DD-PBE0 on HSE06 geometries predicts that the Nb_{Hf}–La_{Hf} complex in baddeleyite-type hafnia (charge +2, spin 1, about C1 symmetry, nucleus: La with 7 O at 2.31 to 2.43 Å, part of the defect, 4.3 Å from the atom with the most spin) has an integrated spin magnetization in the atom's Voronoi volume of 0.026 electrons.